Computed values

crystal; symmetry; system; method; remark; work function [eV]; observed
(010)-oriented ordered W0.6Mo0.4 surface; No. 69; t_film = 6.8 Å; r2SCAN; -; 4.9; -
(110)-oriented LiNiCdIn surface; No. 216; t_film = 4.5 Å; PW91; -; 3.5; -
(110)-oriented L21 Ru2FeSn surface; -; t_film = 8.7 Å; PBEsol; -; 4.7; -
1T-PtSe2; -; two-dimensional (2D) nanosheet, thickness of 3 layers; PBE+D3(BJ); -; 4.6; -
(001)-oriented TiNbN2 surface; No. 141; t_film = 6.4 Å; r2SCAN; -; 2.7; -
(110)-oriented MgAgAs-type ScAuSn surface; -; t_film = 9.1 Å; PBEsol; -; 4.1; -
(100)-oriented C54 TiSi2 surface; -; t_film = 3.6 Å; WC; -; 3.7; TiSi2 (Fddd): work function = 4 eV
(001)-oriented Co2Si-type Ni2Ge surface; -; t_film = 14.5 Å; PBE; -; 4.5; -
(110)-oriented L10 NiCu surface; -; t_film = 10.6 Å; PBE; -; 4.8; -
Cu2As; P4/nmm; (100) surface, 7.5 Å film; r²SCAN+rVV10; -; 5.0; -
(11-20)-oriented alpha-MoB2 surface; No. 191; t_film = 9.1 Å; PBEsol; -; 5.4; -
Nb2Cr2CN; P21/m; (010) surface, 4.6 Å film; PBEsol; doubtful; 4.1; -